Formula & Space group & Functional & Result \\
\hline
strontium phosphide SrP$_7$ & P2$_1$/c & r²SCAN shifted to the HSE06 gap & refractive index at 589 nm at 15° to the c axis 3.20; index of refraction along b at a wavelength of 589 nm 3.81; refractive index at 589 nm for light polarized at 49° to a 4.05 \\
niobium fluoride NbF$_4$ & I4/mmm & r²SCAN+rVV10 shifted to the HSE06 gap & ordinary refractive index at 589 nm 1.79; refractive index n$_c$ at 589 nm 1.75 \\